crystal; space group; theory; remark; result
Au2CdGeSe2S2; P1; PBEsol; -; "hole effective mass (harmonic mean over directions) 0.482 m₀; Hill shear modulus 12.38 GPa; Hill-averaged Young's modulus 32.04 GPa; Poisson's ratio νH in the Hill approximation 0.294; longitudinal wave speed cL in a polycrystal 2.458 km/s"
MgBi4O8; P-1, no. 2; OFR2; -; hole effective mass (harmonic mean over directions) 1.231 m₀
AgCd2GaSe4; I-4, no. 82; HLE17; -; hole effective mass (harmonic mean over directions) 0.353 m₀
MgCu2SiSeTe3; Cm, no. 8; PBEsol; -; hole effective mass (harmonic mean over directions) 0.245 m₀
ordered ThNBr0.75Cl0.25; I4mm, no. 107; PBEsol; -; "hole effective mass (harmonic mean over directions) 1.001 m₀; Hill shear modulus 41.99 GPa; Hill-averaged Young's modulus 104.7 GPa; ω_max(Γ) of the simulation cell 656.8 cm-1; energy of mixing ΔE_mix (reference states: ThNCl and ThNBr, both in space group P4/nmm) 4.784 meV per atom; Poisson's ratio νH in the Hill approximation 0.246"
CaSnTe2; R-3m; LDA; -; hole effective mass (harmonic mean over directions) 0.169 m₀
RbNa2CuSe2; I4mm; r2SCAN; doubtful; hole effective mass (harmonic mean over directions) 1.383 m₀
Ga2SSe2; Imm2, no. 44; r2SCAN; -; hole effective mass (harmonic mean over directions) 1.119 m₀
Ba2SrTiSn2O9; P-3m1, no. 164; HSE06; -; "hole effective mass (harmonic mean over directions) 1.068 m₀; Hill shear modulus 105.9 GPa; Hill-averaged Young's modulus 263.2 GPa; stiffness matrix element C11 314.6 GPa; stiffness matrix element C12 100.7 GPa; stiffness matrix element C13 97.86 GPa"
RbKHgTe; F-43m; AM05; -; "hole effective mass (harmonic mean over directions) 0.563 m₀; Hill shear modulus 10.38 GPa; Hill-averaged Young's modulus 26.09 GPa; stiffness matrix element C11 26.78 GPa; stiffness matrix element C12 13.46 GPa"
Cs5AuS2Se; P4/mmm, no. 123; r²SCAN+D4; -; "hole effective mass (harmonic mean over directions) 1.375 m₀; ω_max(Γ) of the simulation cell 368.3 cm-1"
ordered Rb0.5K0.5CaSb; P4mm, no. 99; HSE06; doubtful; hole effective mass (harmonic mean over directions) 2.061 m₀
ordered RbKSe0.75S0.25; Pm, no. 6; PBEsol; -; "hole effective mass (harmonic mean over directions) 1.437 m₀; Hill shear modulus 9.16 GPa; Hill-averaged Young's modulus 23.52 GPa; ω_max(Γ) of the simulation cell 178.5 cm-1; energy of mixing ΔE_mix (reference states: RbKS and RbKSe, both in space group Pnma) 1.790 meV per atom; Poisson's ratio νH in the Hill approximation 0.284"
SrPbSO6; P312; r2SCAN; doubtful; hole effective mass (harmonic mean over directions) 4.692 m₀
AlB4N5; R3m, no. 160; r²SCAN-L; -; hole effective mass (harmonic mean over directions) 0.975 m₀
Mg2Cd4SeSTe4; Cm, no. 8; LDA; -; "hole effective mass (harmonic mean over directions) 0.209 m₀; energy of mixing ΔE_mix (reference states: MgCd2STe2 and MgCd2SeTe2, both in space group P3m1) -0.570 meV per atom"